1. monoclinic CsF₄InK₂ (No. 8): HSE06 calculated Eg 3.98 eV
2. BaCa2Sn (Cmcm), (001) surface, 4.5 Å film: rev-vdW-DF2 WF 2.50 eV
3. Rb3O4F (I4/mmm), (100) surface, 4.0 Å film: LDA (remark: doubtful: it includes the strain energy of another functional's geometry) surface formation energy 0.36 J m-2
4. monoclinic STe₃Zn₄ (No. 8): r2SCAN median optical transition energy E_med 5.202 eV